Computed values

Crystal & Space group & Method & Remark & Result \\
\hline
NaHBrCl & Cm & r2SCAN+rVV10 & - & nearest-neighbour bond length d(H–Cl) 1.43 angstrom; nearest-neighbour bond length d(H–Br) 1.85 angstrom; nearest-neighbour bond length d(Na–Cl) 2.85 angstrom \\
Ba$_2$MgScSe$_5$ & Cmc2$_1$ & r2SCAN+rVV10 & - & orbital-resolved DOS at E$_F$ for Ba 5d (eV⁻¹ per Ba atom) 0.11; orbital-resolved DOS at E$_F$ for Sc 3d (eV⁻¹ per Sc atom) 0.067; orbital-resolved DOS at E$_F$ for Se 4p (eV⁻¹ per Se atom) 1.13 \\
PtO$_2$ (platinic oxide) & R-3m & r2SCAN+rVV10 & - & V$_{zz}$(O) -8.08 ×10²¹ V/m²; asymmetry parameter η of the O EFG tensor 0.00; magnitude of e²qQ/h at the O site 5.00 MHz; highest ν$_{NQR}$(O) 1.50 MHz \\
CuGaAl4 & I41/amd & r2SCAN & - & volume-normalised absorption cross-section of a small spherical particle in water over 400–700 nm 4.8 μm²/μm³; volume-normalised absorption cross-section of a small spherical particle in water over 700–1350 nm 6.0 μm²/μm³ \\
ordered Sr$_{0.5}$Ca$_{0.5}$Sn & Pmc2$_1$ & r2SCAN & - & shortest Sn–Sn bond length 2.92 angstrom; nearest-neighbour bond length d(Sr–Sn) 3.32 angstrom; nearest-neighbour bond length d(Ca–Sn) 3.37 angstrom \\
CuMg$_{14}$NiO$_{16}$ & P4/mmm & r2SCAN+U & - & conduction-band effective mass parallel to the ab plane 36 m0; electron effective mass along c 1.5 m0 \\
BaAgF$_4$ & I4/mcm & r2SCAN & - & Bader partial charge averaged over Ag sites 1.24 e; Bader partial charge averaged over Ba sites 1.74 e; Bader partial charge averaged over F sites -0.74 e \\
monoclinic CaLuAl₃O₇ & P2₁, No. 4 & r2SCAN & - & distance to the convex hull 48 meV per atom; cohesive energy (E$_{coh}$) 6.49 eV/atom; crystal density 4.62 g/cm^3 \\
Na2PmYS4 & P2/m & r2SCAN shifted to the HSE06 gap & - & static refractive index n(0) 2.22; clamped-ion dielectric permittivity ε(∞) 4.93; real part of the complex refractive index at 589 nm 2.33; long-wavelength refractive-index anisotropy 0.116; Δn at 589 nm 0.143; constringence 14 \\
Pd$_5$Au$_5$In$_2$ & C2/m & r2SCAN & - & color coordinate L* 81; CIELAB a* 1; CIELAB yellow-blue coordinate b* 8; chroma in the CIE L*a*b* colour space 8 \\
C$_7$H$_{10}$O$_4$S$_2$ & Cc & r2SCAN+rVV10 & - & n(C 2p) per atom summed over filled states 2.7; normalized first moment of the occupied C 2p projected density of states about the VBM -5.41 eV; n(H 1s) per atom summed over filled states 0.6; normalized first moment of the occupied H 1s projected density of states about the VBM -5.27 eV; n(O 2p) per atom summed over filled states 4.5; normalized first moment of the occupied O 2p projected density of states about the VBM -3.76 eV \\
MnPd$_8$Al$_2$ & C2/m & r2SCAN & - & V$_{zz}$(Mn) -1.89 ×10²¹ V/m²; asymmetry parameter η of the Mn EFG tensor 0.34; magnitude of e²qQ/h at the Mn site 15.1 MHz; highest ν$_{NQR}$(Mn) 4.43 MHz; V$_{zz}$(Al) -1.04 ×10²¹ V/m²; asymmetry parameter η of the Al EFG tensor 0.50 \\
CaPdZn$_{11}$ & C2/m & r2SCAN & - & volume per atom 15 Å3/atom \\
Ca$_7$NiIr$_2$O$_{12}$ & R32 & HSE06 & - & theoretical E$_g$^dir 1.37 eV \\
Ti$_2$CoAl$_3$ & P6$_3$/mmc & r2SCAN & - & nearest-neighbour bond length d(Co–Al) 2.46 angstrom; nearest-neighbour bond length d(Ti–Al) 2.87 angstrom \\
HfNb$_3$Mo$_2$ & P4/mmm & r2SCAN & metallic, and in good metals electrons carry most of the heat & K/μ 3.79; longitudinal acoustic velocity 4.89 km s⁻¹; transverse acoustic velocity 2.16 km s⁻¹; average elastic wave velocity v$_m$ 2.44 km s⁻¹; Debye temperature 278 K; lower limit of lattice thermal conductivity 0.75 W/m-K \\